DFT results

compound, system, functional, remark, result
an O vacancy near the interface of amorphous ZrO2 on amorphous SiO2, "0.6 Å into the amorphous ZrO2 from interface 2, at a site bonded to 1 Si + 2 Zr", HSE06, one site in one model; a metastable level; a nearby site is lower; a lower state of another sort isn't counted; includes a wider rearrangement of the stack; this method missed its lab check; includes rebonding, "charge transition level above the a-ZrO2 VBM for +1 → 0, at the fixed geometry of the initial charge state 4.60 eV; reorganization energy in the final charge state, q = +1 → 0 2.03 eV; charge transition level above the a-ZrO2 VBM for 0 → +1, at the fixed geometry of the initial charge state 0.96 eV; reorganization energy in the final charge state, q = 0 → +1 1.61 eV; total mass-weighted displacement, +1/0 26.2 amu^½ Å"
interstitial O near the interface of amorphous ZrO2 on amorphous Al2O3, "1.5 Å into the amorphous Al2O3 from interface 1, bonded to 1 Al + 3 Zr at charge +2, bonded to 3 Al + 1 Zr at charge -2", HSE06, one site in one model; a metastable level; the glass itself may hold the carrier; includes a wider rearrangement of the stack; not converged with the cell's size; this method missed its lab check; includes rebonding, "charge transition level above the a-ZrO2 VBM for -1 → -2, at the fixed geometry of the initial charge state 3.38 eV; reorganization energy in the final charge state, q = -1 → -2 2.77 eV; total mass-weighted displacement, -1/-2 13.6 amu^½ Å"